Calculated properties

We ran HSE06 ΔSCF on r²SCAN geometries on the As–H complex (As_B–Hᵢ) in zinc-blende AsB (charge +1, atom: B with 4 As at 2.06 to 2.08 Å, 3.4 Å from the defect) (remark: such values missed their lab check, which had only other elements; one k-point can split like atoms by about 0.3 eV) and found that its B 1s core-level shift relative to the perfect crystal is 0.49 eV.
When a B atom (in B2H6; bonded to 3 H, and to O of the surface) of reacted B2H6 (rearranged) on bare Cu₂O(111) surface (adsorbed at a surface density of 0.81 × 10¹⁴ per cm²) is calculated with HSE06 ΔSCF on r²SCAN+rVV10 geometries (remark: not checked against measurements; another termination may be more stable; the surface is metastable, as it has a lower form; includes a rearrangement of the slab; other products may be lower; less sure, as electrons probably drifted into a level that the hole pulls down), the B 1s binding energy shift relative to B bonded to 4 H and B in gas-phase B₂H₆ is -1.63 eV.
We ran CCSD(T) with a fixed core hole on r²SCAN+rVV10 geometries on a B atom (bonded to 4 H and B; one of 2 alike) of gaseous diborane (B2H6) (isolated gas-phase molecule) and found that its ΔEB(B 1s) relative to B bound to 3 Cl in BCl₃(g) is -3.26 eV.
We ran r²SCAN ΔSCF on r²SCAN+rVV10 geometries on a B atom (in B2H5; bonded to 3 H and B, and to N of the surface; B-B 1.85 Å, B-surface N 1.59 Å) of reacted B2H6 (split into B2H5 (on N and Si) and H (on Si)) on clean β-Si₃N₄(0001) surface (adsorbed at a surface density of 0.67 × 10¹⁴ per cm²) (remark: not checked against measurements; the surface is metastable, as it has a lower form; other products may be lower) and found that its B 1s binding energy shift relative to B bonded to 4 H and B in gas-phase B₂H₆ is -1.19 eV, its B 1s BE shift due to initial-state effects (ref. B bound to 4 H and B in B₂H₆ vapour) is 0.59 eV and its final-state contribution to the B 1s core-level shift relative to B bonded to 4 H and B in gas-phase B₂H₆ is -1.78 eV.
When a B atom (in BCl2; bonded to 2 Cl, and to N of the surface) of the adsorbed product of the step N-H* + BCl3 → N-BCl2* + HCl on fully NH-covered TiN(111), with NH on the N sites that continue the bulk lattice (adsorbed at a surface density of 1.08 × 10¹⁴ per cm²) is calculated with RPBE ΔSCF on r²SCAN+rVV10 geometries (remark: not checked against measurements; an idealized termination; the product may have lower forms), the EB(B 1s) + Φ(adsorbate-free surface) − EB(B 1s of B bonded to 3 Cl in gas-phase BCl₃) is -6.06 eV.
We ran r²SCAN ΔSCF on the vacancy–H complex (V_B–Hᵢ) in hexagonal BN (at the measured lattice, charge -2, atom: B with 4 N at 1.53 to 1.64 Å, 3.0 Å from the defect) (remark: such values missed their lab check, which had only other elements) and found that its B 1s core-level shift relative to the perfect crystal is -1.66 eV, its B 1s initial-state CLS vs. defect-free bulk is -1.59 eV and its core-hole screening component of the boron 1s XPS chemical shift vs. the defect-free crystal is -0.07 eV.
When a B atom (bonded to 4 H and B; one of 2 alike) of intact adsorbed B2H6 on distorted, bare (100) slab of cubic TaN (adsorbed at a surface density of 0.65 × 10¹⁴ per cm²) is calculated with PBEsol ΔSCF on r²SCAN+rVV10 geometries (remark: not checked against measurements; the thin slab distorts; the surface is metastable, as it has a lower form; the slab is probably too thin, so it may be 0.4 eV off; at best metastable, as a reacted form is lower), the vacuum-referenced B 1s binding-energy shift (work function of the adsorbate-free surface added) vs. gas-phase B₂H₆ (B bonded to 4 H and B) is -3.62 eV.
When B on Mg's site next to Ti on Mg's site in MgO (Fm-3m) (charge +3, atom: B with 3 O at 1.40 to 1.41 Å and 3 Mg at 2.44 Å, part of the defect) is calculated with HSE06 ΔSCF on r²SCAN geometries (remark: such values missed their lab check, which had only other elements), the B 1s binding energy minus that of boron substituting for magnesium in charge state +1 is 0.56 eV.
We ran HSE06 ΔSCF on r²SCAN geometries on B on C's site next to P on C's site in 4H-SiC (P63mc) (4H polytype, charge 0, on the C site with 4 Si at 1.89 Å and the C site with 4 Si at 1.88 to 1.90 Å, atom: B with 4 Si at 1.89 to 1.91 Å, part of the defect) (remark: such values missed their lab check, which had only other elements) and found that its B 1s binding energy minus that of boron substituting for silicon in charge state -1 is -3.51 eV.
We ran r²SCAN ΔSCF on r²SCAN+rVV10 geometries on a B atom (in B2H6; bonded to 3 H, and to O of the surface) of reacted B2H6 (rearranged) on hydroxylated hexagonal La2O3(0001), with 10.0 OH per nm² (coverage 0.83 per nm²) (remark: not checked against measurements; one of several forms of this termination; the surface is metastable, as it has a lower form; other products may be lower; a little less sure, as it converged slowly) and found that its B 1s binding energy shift relative to B bonded to 4 H and B in gas-phase B₂H₆ is -3.09 eV and its final-state contribution to the B 1s core-level shift relative to B bonded to 4 H and B in gas-phase B₂H₆ is -1.88 eV.